According to harmonic transition-state theory on r2SCAN+rVV10//rev-vdW-DF2, the H-transfer step from adsorbed COOH to the Ir(211) surface, COOH* → CO$_{2}$* + H* (remark: the same calculation in rev-vdW-DF2 missed its lab check on barriers) has a log10 of the forward rate constant in s⁻¹ (200 °C) of 3.6, a log10 of the forward rate constant in s⁻¹ (300 °C) of 5.3, a log10 of the forward rate constant in s⁻¹ (400 °C) of 6.5 and a log10 of the backward rate constant in s⁻¹ (300 °C, per site at unit coverages) of 3.3.
At the r2SCAN-D4//ωB97X-D3(BJ) level, Cl⁺ fragment ion production via e⁻ + BCl$_{3}$ → BCl$_{2}$ + Cl⁺ + 2e⁻ in the gas phase (remark: not checked against measurements) shows a thermochemical threshold energy at 0 K of 17.97 eV.
At the PBEsol at r2SCAN's lattice level, O$_{\mathrm{i}}$ in monoclinic HfO$_{2}$ (P2$_{1}$/c) (charge -2, C1 symmetry, atom: the defect's O, with 3 Hf and 4 O as neighbours) shows a single-atom (Einstein) wavenumber (stiffest axis, with all other atoms held) of 599 cm-1.
At the optB88-vdW//rev-vdW-DF2 level, the surface reaction MoO(NH$_{3}$)Cl$_{4}$(ads) → MoO(HCl)(NH$_{2}$)Cl$_{3}$(ads) on Mo/N-terminated β-Mo$_{2}$N(001) (remark: the same calculation in rev-vdW-DF2 missed its lab check) shows an activation barrier from the adsorbed reactant of 1.86 eV.
At the transition-state theory on optB88-vdW//r2SCAN+rVV10 level, pinacolborane adsorbed on bare Ru(0001) slab (1.01 nm² periodic slab, gas held at 10 Pa) (remark: not checked against measurements) shows a log10 of the equilibrium fractional coverage by the intact molecule, ignoring reactions (250 °C) of -6.4.
According to r2SCAN ΔSCF on r2SCAN+rVV10 geometries, an F atom (bonded to 2 Zr of the surface) of reacted ClF3 (split into ClF (on O and Zr) and 2 × F (on Zr)) on bare monoclinic ZrO2(-111) (coverage 0.75 per nm²) (remark: its lab check passed, but had no case like this; other products may be lower) has a core-level F 1s binding energy (from the vacuum level of the adsorbate-free surface, calibrated to one measured line) of 689.62 eV.
At the r2SCAN+rVV10 level, MoCl5 adsorbed on a full inhibitor layer of 1-octanethiol (bound by OctSH + OH* → C8H17S* + H2O; 4.5 per nm²) on a-Al$_{2}$O$_{3}$ (7.2 OH/nm²) (1.11 nm² supercell) (remark: not checked against measurements; one patch of a glass that a learned potential made; the slab has a lower form) shows a molecular adsorption energy (negative if bound) of -0.52 eV.
According to PBE0-D3(BJ)/SMD//B3LYP-D4 with no outer waters, the aqueous conversion of [Fe(C3H4N2)(OH)(H2O)4]⁺ (octahedral, quintet, ligand bound by 1 ring N, protonated at ring N) to [Fe(C3H4N2)(OH)(H2O)2]⁺ (tetrahedral, quintet, ligand bound by 1 ring N, protonated at ring N) (balanced by liquid water; ligand, in any protonation state: imidazole) (remark: not checked against measurements) has a standard Gibbs energy change at 25 °C of -6.6 kJ/mol.
At the ωB97M-V without VV10//ωB97X-D3(BJ) level, gaseous RuH2(CO) (name: carbonyldihydridoruthenium) (remark: not checked against measurements) shows a mean static electronic polarizability of 7.63 Å³.
At the PBEsol (partly with r2SCAN force constants) + T-matrix and Boltzmann transport level, Be on Si's site in 3C-SiC (F-43m) (charge -2, no free-carrier scattering, 1e20 defects/cm³, 300 K, relaxation-time approximation) (remark: the same calculation in r2SCAN missed its lab check on dopants that give free carriers; the defect's scattering is probably a little low; the change in the bonds probably reaches beyond the atoms calculated) shows a phonon frequency (below which 50% of the heat is carried) of 4.5 THz and a phonon mean free path (below which 50% of the heat is carried) of 760 nm.
At the transition-state theory on optB88-vdW//r2SCAN+rVV10 level, the reaction [C4H9S]* + Hf(NMe2)4 → NMe2* + [C4H9S]Hf(NMe2)3 (Hf(NMe2)4 = tetrakis(dimethylamido)hafnium) at a full inhibitor layer of butanethiol (bound by BuSH + OH* → C4H9S* + H2O; 5.2 per nm²) on a-InGaZnO$_{4}$ (6.9 OH/nm²) (1.16 nm² periodic slab, gas held at 10 Pa) (remark: not checked against measurements; a higher saddle may lie on the way; from a constrained structure, not a true saddle; one patch of a glass that a learned potential made; the separated products may be too high; the slab has a lower form; with estimated vibrations) shows a log10 of the net rate per site in s⁻¹, ignoring competing reactions (150 °C) of -22.0, a log10 of the net rate per site in s⁻¹, ignoring competing reactions (250 °C) of -18.9 and a log10 of the net rate per site in s⁻¹, ignoring competing reactions (350 °C) of -16.8.
At the scalar-relativistic r2SCAN level, an isolated neutral C–Ge atom pair (lowest-energy spin-unrestricted solution found) shows an expectation value of S² (0.9 Å apart) of 0.00, an expectation value of S² (1 Å apart) of 0.00, an expectation value of S² (1.1 Å apart) of 0.00, an expectation value of S² (1.2 Å apart) of 0.00, an expectation value of S² (1.3 Å apart) of 0.00 and an expectation value of S² (1.4 Å apart) of 0.05.
According to optB88-vdW//rev-vdW-DF2, Al(CH3CH(CH2)CH3)2(N(CH3)2) adsorbed on Al/Sc-terminated Al3Sc(111) (remark: the same calculation in rev-vdW-DF2 missed its lab check on binding energies) has a harmonic free energy of adsorption at 10 Pa (200 °C) of -0.57 eV, a harmonic free energy of adsorption at 10 Pa (300 °C) of -0.25 eV and a harmonic free energy of adsorption at 10 Pa (400 °C) of 0.07 eV.
According to DFT-LDA, wurtzite AlN with 8.33% Ca and 4.17% V on the cation sublattice (zero external stress, single Al$_{42}$Ca$_{4}$V$_{2}$N$_{48}$ SQS cell, lowest-lying free (unconstrained) switching path found, 48-f.u. cell) (remark: not checked against measurements) has a switching barrier of 68.6 meV per formula unit.
According to r2SCAN meta-GGA, B at the Σ3 (112)[1-10] symmetric tilt grain boundary in fcc Rh (most stable interstitial site, one solute atom per 0.71 nm²) (remark: this method missed its lab check) has a segregation energy from an interstitial site in bulk Rh (negative if bound) of -1.08 eV.
According to ωB97X-D3(BJ), the complex of NiCl$_{2}$ with atomic hydrogen that precedes the gas-phase abstraction yielding NiCl and HCl (doublet state) has a Ni-Cl distance (bond that the reaction breaks) of 2.06 Å, a Ni-Cl Mayer bond order (bond that the reaction breaks) of 1.06, a H-Cl distance (bond that the reaction forms) of 2.48 Å and a H-Cl Mayer bond order (bond that the reaction forms) of 0.08.
At the r2SCAN meta-GGA level, the molecular N$_{2}$ interstitial defect in a-Ga$_{2}$O$_{3}$ (Fermi energy at the conduction band edge, relative to gaseous N$_{2}$) (remark: a learned potential made the glass; not checked against measurements; without dispersion) shows a standard deviation over sites beside voids of the formation energy (charge 0) of 0.57 eV.
According to r2SCAN meta-GGA, one O atom captured by the Pt monovacancy in Al$_{2}$Pt (Fm$\bar{3}$m) (O adjacent to 3 Al, relative to the defect-free crystal and gas-phase O$_{2}$, pure Pt as reservoir for the removed Pt) (remark: not checked against measurements) has a solution energy (without zero-point energy) of -0.26 eV and a solution energy (with zero-point energy) of -0.24 eV.
At the r2SCAN meta-GGA level, a Ga atom (bonded to 4 O; 3.31 Å from the defect) at an O vacancy holding one H (charge +1; as H on metal; the missing O was bonded to 3 Ga; nearest metals Ga at 1.8 Å, Ga at 2.0 Å, Ga at 2.3 Å, Ga at 3.3 Å and Zn at 3.4 Å) in amorphous Ga-Zn oxide (Ga:Zn = 2:1) (remark: not checked against measurements; a learned potential made the glass; without the cell's charged background, about 0.2 eV higher per unit of positive charge; with the core hole its sign may differ) shows an initial-state Ga 1s binding-energy shift (relative to its element's mean in the defect-free film) of 0.31 eV and an initial-state Ga 1s binding-energy shift (relative to the same atom without the defect) of 0.15 eV.
According to DFT (PBEsol), interstitial H at the coincidence interface of Si-terminated NiSi2(111) with Ti-terminated TiN(111) (1 solute per 0.88 nm², 7:12 surface unit cell match, twist angle 10.9°, TiN strain -2.8% and -2.8%) (remark: the same calculation in r2SCAN missed its lab check; an idealized interface, with no sites tried inside the TiN; the conductor would break within itself first) has a Rice-Wang change in the work of separation per solute atom (negative if embrittling) (solute on the TiN fracture surface) of -0.97 eV.
At the r2SCAN+rVV10 level, SiH$_{2}$I$_{2}$ adsorbed on F-terminated Si(100)-(2×1) with one F per dimer atom (coverage 0.85 per nm², reacted: split into SiH2FI (with F from the surface, unbound) and I (on Si), 1 I-Si bond opened) (remark: not checked against measurements; other products may be lower) shows a reactive adsorption energy from the gas (negative if exothermic) of -0.89 eV.
According to rev-vdW-DF2, CH$_{3}$NH* on Si-terminated CoSi$_{2}$(111) has a net Bader charge on the adsorbate of -0.61 e, a work function change on adsorption (one adsorbate per 1.12 nm²) of -0.62 eV and a highest harmonic wavenumber of the adsorbate of 3336 cm-1.
At the HISS level, a regular Si-Si bond near the Si(001)/SiO$_{2}$ interface (nitrided SiO$_{2}$) (1.1 Å into Si from interface 2, site bonded to 1 O and 3 Si) (remark: one site in one model; shallow levels aren't counted) shows a stable charge across the gap of Si of 0.00 e.
According to DLPNO-CCSD(T)/CBS//B3LYP-D4 plus ωB97M-V/SMD solvation, HF-mediated Si–N bond cleavage in the Si(NH$_{2}$)F$_{2}$-NH$_{2}$ cluster model of SiN_x in water (associative pathway, 3 additional explicit waters, etchant concentration 1 mol/L) (remark: this method missed its lab check) has a Gibbs energy of the reactant complex relative to the separated reactants (25 °C) of 30.7 kJ/mol, a Gibbs energy of the first transition state relative to the separated reactants (Si-O forms and H transfer, 25 °C) of 40.7 kJ/mol, a Gibbs energy of the first intermediate relative to the separated reactants (adduct, 25 °C) of 17.8 kJ/mol, a Gibbs energy of the second transition state relative to the separated reactants (2 H transfers, 25 °C) of 30.5 kJ/mol, a Gibbs energy of the second intermediate relative to the separated reactants (adduct, 25 °C) of -22.6 kJ/mol and a Gibbs energy of the third transition state relative to the separated reactants (2 H transfers, 25 °C) of -5.1 kJ/mol.
According to r2SCAN meta-GGA, polar Pca2₁ Hf$_{0.5}$Zr$_{0.5}$O$_{2}$ containing Ca on 3.12% of cation sites together with compensating O-site vacancies on 1.56% of O sites ((111) film, in-plane biaxial strain +3%, a single quasi-random Zr$_{16}$Hf$_{15}$CaO$_{63}$ configuration) (remark: not checked against measurements) has a lattice constant a of 5.336 Å, a lattice constant b of 5.123 Å and a lattice constant c of 5.141 Å.
According to PBE0-D3(BJ)//ωB97X-D3(BJ), the reaction NHBr$_{2}$(g) → NBr$_{2}$(g) + H(g) (remark: not checked against measurements) has a bond dissociation energy at 0 K of 3.31 eV.
At the HSE06 hybrid DFT level, the O$_{\mathrm{N}}$-Mg$_{\mathrm{Si}}$ associate in β-Si$_{3}$N$_{4}$ (P6$_{3}$/m) (charge 0, spin 1/2, on the N site with 3 Si at a mean 1.74 Å, about C1 symmetry, nucleus: Si with 4 N at 1.72 to 1.74 Å, 1.74 Å from the atom with the most spin, the higher in isotropic coupling's size of 2 such) (remark: the isotropic part lacks core polarization) shows an isotropic ²⁹Si hyperfine coupling a of 28.6 MHz and an axial ²⁹Si hyperfine coupling b (A∥ = a + 2b) of 0.25 MHz.
According to r2SCAN on r2SCAN+rVV10 geometries, 2H-MoS$_{2}$ (P63/mmc) substitutionally doped with phosphorus to 7.7×10²⁰ cm⁻³ (2.08% of the sulfur sites) (layered bulk, periodic dopants (q = 0), undoped r2SCAN+rVV10 cell, w/o SOC) (remark: not checked against measurements) has a band velocity relative to the undoped band's (corrected for the array's band folding, at the Fermi surface) of 0.95, a spectral weight kept by the unfolded band (at the Fermi surface) of 82 %, a share of the band on P (at the Fermi surface) of 6.6 % and a share of the band on the replaced atom before doping (at the Fermi surface) of 0.7 %.
At the r2SCAN+rVV10//rev-vdW-DF2 level, the reaction Mo(C6H6)(CO)3* → Mo(CO)3* + C6H6* on Mo(110) precovered with 11.4 O per nm² (1.75 nm² cell) (remark: the same calculation in rev-vdW-DF2 missed its lab check on clean surfaces' barriers; the layer has a lower arrangement that the search missed; the surface itself rearranges; the layer rearranges into a higher form than its reference, and a lower one may exist; only an estimate, as no saddle converged) shows an energy of the transition state relative to the gas-phase reactant of 0.26 eV.
At the HSE06 on r2SCAN geometries level, an In atom (with a share of the trapped electrons; neighbours O at 2.17, 2.20, 2.38 and 2.52 Å; nearest metal Zn at 2.80 Å; 1.74 Å from the defect) at an O vacancy (charge 0; the missing O was bonded to 1 In, 1 Ga and 2 Zn; nearest metals Zn at 1.7 Å, In at 1.7 Å, Ga at 2.0 Å, Zn at 2.4 Å and Zn at 3.5 Å) in amorphous In-Ga-Zn oxide (In:Ga:Zn = 2:1:3) (remark: such values missed their lab check, which had only other elements; a learned potential made the glass; it may ionize in a larger cell; includes a lasting rearrangement of the glass) shows a quadrupole coupling C_Q of ¹¹⁵In of -377 MHz and a field-gradient asymmetry η of 0.49.
At the HSE06 hybrid DFT level, an N vacancy near the interface of Si$_{3}$N$_{4}$ on the polar faces of Al$_{0.25}$Ga$_{0.75}$N (1.8 Å into amorphous Si$_{3}$N$_{4}$ from interface 2 (N face, (000$\bar{1}$), of Al$_{0.25}$Ga$_{0.75}$N), site bonded to 3 Si) (remark: one site in one model) shows a net spin moment (charge state -1) of 0.00 μB and a shortest distance across the vacancy, Si-Si (charge state -1) of 2.44 Å.
At the PBEsol on HSE06 geometries level, an O vacancy with added 2 F (charge 0; 0.8 Å into the amorphous HfO2 from the interface; nearest its centre are O at 0.8 Å, Hf at 1.8 Å and F at 1.8 Å) in a stack of amorphous HfO2 on amorphous InGaZnO4 (remark: atoms' shifts narrowly missed their lab check; one small model of the interface; includes a wider rearrangement of the stack; atoms move off their sites) shows an initial-state O 1s binding-energy shift caused by the defect (one atom 5.4 Å from the defect's centre) of -0.25 eV.